crystal; space group; case; functional; result
NbS2; #166; -; HSE06+D3(BJ); volume per atom 18 A^3/atom
Mg2CdZnO4; #115; +0.5% [001] uniaxial strain; r2SCAN; mean strain normal to the load axis -0.216 %